DFT results

am-Ga<sub>2</sub>O<sub>3</sub>, Ga atom (bonded to 4 O at 1.82 to 1.88 Å) (the 3rd highest in coupling of 3 such), quenched structure 4, no defects
functional: HSE06 on r2SCAN geometries
remark: such values missed their lab check; a learned potential made the glass
⁷¹Ga C_Q: -15.2 MHz

amorphous InGaZnO<sub>4</sub> generated with a cooling rate of 270 K/ps, Ga atom (bonded to 4 O; 3.30 Å from the defect) at an O vacancy (charge +2; the missing O was bonded to 1 In, 1 Ga and 1 Zn; nearest metals In at 1.9 Å, Zn at 2.0 Å, Ga at 2.5 Å, Ga at 3.1 Å and Ga at 3.3 Å)
functional: HSE06 on r2SCAN geometries
remark: such values missed their lab check; a learned potential made the glass
⁷¹Ga C_Q: 27.2 MHz

a-InGaZnO (In:Ga:Zn = 1:2:1), Ga atom (neighbours O at 1.80, 1.85, 1.85 and 1.93 Å; nearest metal In at 2.92 Å; 2.48 Å from the defect) at an O vacancy (charge +2; the missing O was bonded to 1 In and 2 Ga; nearest metals Ga at 2.1 Å, In at 2.4 Å, Ga at 2.5 Å, Ga at 3.2 Å and Ga at 3.4 Å)
functional: HSE06 on r2SCAN geometries
remark: such values missed their lab check; a learned potential made the glass
⁷¹Ga C_Q: 23.8 MHz
quadrupolar asymmetry parameter η<sub>Q</sub>: 0.59

amorphous In-Ga mixed oxide with a molar In-to-Ga ratio of 1:5, Ga atom (bonded to 5 O; 2.54 Å from the defect) at interstitial H (charge +1; as a hydroxyl; nearest metals Ga at 2.5 Å, Ga at 2.5 Å, Ga at 2.7 Å, Ga at 2.8 Å and Ga at 3.1 Å)
functional: LAK on r2SCAN geometries
remark: such values missed their lab check; a learned potential made the glass
⁷¹Ga C_Q: 10.5 MHz

amorphous Ga-Zn mixed oxide with a molar Ga-to-Zn ratio of 1:1, Ga atom (bonded to 4 O; 2.54 Å from the defect) at interstitial H (charge +1; as a hydroxyl; nearest metals Ga at 2.4 Å, Ga at 2.5 Å, Ga at 2.5 Å, Zn at 2.6 Å and Zn at 2.7 Å)
functional: r2SCAN meta-GGA
remark: such values missed their lab check; a learned potential made the glass
⁷¹Ga C_Q: 12.9 MHz
quadrupolar asymmetry parameter η<sub>Q</sub>: 0.73

amorphous In-Ga oxide (In:Ga = 3:1), Ga atom (bonded to 4 O; 2.86 Å from the defect) at an O vacancy holding one H (charge +1; as H on metal; the missing O was bonded to 3 In and 1 Ga; nearest metals In at 2.0 Å, In at 2.2 Å, In at 2.3 Å, Ga at 2.9 Å and In at 3.7 Å)
functional: LAK on r2SCAN geometries
remark: such values missed their lab check; a learned potential made the glass
⁷¹Ga C_Q: 13.3 MHz

a-InGaZnO (In:Ga:Zn = 2:2:1), Ga atom (bonded to 5 O at 1.87 to 1.96 Å), quenched structure 1, no defects
functional: HSE06 on r2SCAN geometries
remark: such values missed their lab check; a learned potential made the glass
⁷¹Ga C_Q: 20.5 MHz

amorphous In-Ga mixed oxide with a molar In-to-Ga ratio of 1:2, Ga atom (bonded to 5 O; 3.31 Å from the defect) at interstitial H (charge -1; as H on metal; nearest metals Ga at 1.5 Å, Ga at 2.1 Å, In at 2.8 Å, Ga at 2.8 Å and In at 2.9 Å)
functional: HSE06 on r2SCAN geometries
remark: such values missed their lab check; a learned potential made the glass; usually not the lowest form at this charge; the sign means little, as η is near 1
⁷¹Ga C_Q: 11.1 MHz

a-InGaZnO (In:Ga:Zn = 2:3:1), Ga atom (bonded to 4 O at 1.83 to 1.93 Å), quenched structure 2, no defects
functional: LAK on r2SCAN geometries
remark: such values missed their lab check; a learned potential made the glass
⁷¹Ga C_Q: -24.8 MHz

amorphous In-Ga mixed oxide with a molar In-to-Ga ratio of 2:1, Ga atom (bonded to 4 O; 3.52 Å from the defect) at interstitial H (charge -1; as a hydroxyl; nearest metals Ga at 2.3 Å, In at 2.6 Å, Ga at 2.7 Å, In at 3.0 Å and Ga at 3.5 Å)
functional: LAK on r2SCAN geometries
remark: such values missed their lab check; a learned potential made the glass; it may ionize in a larger cell; metals trap two of the electrons, and in HSE06 such forms are almost never as stable as charge +1; includes a lasting rearrangement of the glass
⁷¹Ga C_Q: 32.1 MHz

amorphous In-Ga-Zn oxide (In:Ga:Zn = 3:1:1), Ga atom (bonded to 4 O at 1.80 to 1.86 Å), defect-free, quenched sample 2
functional: HSE06 on r2SCAN geometries
remark: such values missed their lab check; a learned potential made the glass
⁷¹Ga C_Q: 26.4 MHz

a-InGaZnO (In:Ga:Zn = 1:3:2), Ga atom (neighbours O at 1.83, 1.85 and 1.92 Å; H at 1.57 Å; nearest metal Ga at 2.88 Å; 1.57 Å from the defect) at an O vacancy holding one H (charge -1; as H on metal; the missing O was bonded to 1 In and 3 Ga; nearest metals Ga at 1.8 Å, Ga at 2.2 Å, In at 2.2 Å, Ga at 2.4 Å and Ga at 3.0 Å)
functional: LAK on r2SCAN geometries
remark: such values missed their lab check; a learned potential made the glass; metals trap two of the electrons, and in HSE06 such forms are almost never as stable as charge +1; includes a lasting rearrangement of the glass
⁷¹Ga C_Q: 20.6 MHz
quadrupolar asymmetry parameter η<sub>Q</sub>: 0.46